Calculated properties

Calculations on a neutral Si vacancy in TaSiTe (P4/nmm) (24-atom cell, from the pure elements) with LDA (remark: doubtful: it includes the strain energy of another functional's geometry) yield an E_form of 3.19 eV.
Calculations on a neutral Ga vacancy (site 3 of 3) in Ga3BAs4 (P1) (32-atom cell, from the pure elements) with SevenNet-l3i5 (machine-learned potential) yield an E_form of 1.57 eV.
Calculations on a neutral silicon vacancy defect (Vac_{Si}) (site 1 of 7) in monoclinic ordered Ge₀.₁₂₅Si₀.₈₇₅ (C2/m) (48-atom supercell, Ge-rich conditions) with PBEsol yield an E_form of 3.31 eV.
With HSE06, we obtain for a neutral copper-on-silicon antisite (Cu_{Si}) in monoclinic Cu₂SiTe₃ (Cm) (30-atom supercell, elemental reference states) (remark: doubtful: it includes the strain energy of another functional's geometry) an E_form of 0.62 eV.
With optB88-vdW, we obtain for a neutral oxygen self-interstitial (Oᵢ) in trigonal CaH₂O₂ (P3̄m1) (45-atom supercell, elemental reference states) (remark: doubtful: it includes the strain energy of another functional's geometry) an E_form of 0.85 eV.
Calculations on a neutral sulfur self-interstitial (Sᵢ) in monoclinic Cd₆S₅Se (Cm) (24-atom supercell, elemental reference states) with PET-OMat-S (machine-learned potential) yield an E_form of 1.45 eV.
Calculations on a neutral phosphorus-on-palladium antisite (P_{Pd}) in trigonal ZrPd₂P₂ (P3̄m1) (30-atom supercell, elemental reference states) with HSE06 (remark: doubtful: it includes the strain energy of another functional's geometry) yield an E_form of 1.79 eV.
With r2SCAN, we obtain for a neutral O vacancy (6-fold site) in BaCaTa2O6 (P4/mmm) (30-atom cell, from the pure elements) (remark: doubtful: a label or description may not fit the structure that was computed) an E_form of 6.73 eV.
Calculations on a neutral cesium vacancy defect (Vac_{Cs}) in orthorhombic Cs₂GeAs₂ (Ibam) (30-atom supercell, elemental reference states) with WC (remark: doubtful: it includes the strain energy of another functional's geometry) yield an E_form of 2.36 eV.
Calculations on a neutral copper vacancy defect (Vac_{Cu}) in triclinic SrLaCuSe₃ (P1̄) (36-atom supercell, elemental reference states) with PBEsol (remark: doubtful: it relaxed to a cell whose proportions differ from the given one's by over 8%) yield an E_form of 0.75 eV.
Calculations on a neutral iodine-on-tellurium antisite (I_{Te}) in rhombohedral HfTeHI (R3m) (28-atom supercell, elemental reference states) with r2SCAN+D3(BJ)-ATM yield an E_form of 0.75 eV.
With r2SCAN+SOC, we obtain for a neutral arsenic-on-gallium antisite (As_{Ga}) (site 2 of 3) in monoclinic ordered In₀.₁₂₅Ga₀.₃₇₅Al₀.₅As (Pm) (32-atom supercell, elemental reference states) (remark: doubtful: it includes the strain energy of another functional's geometry) an E_form of 2.22 eV.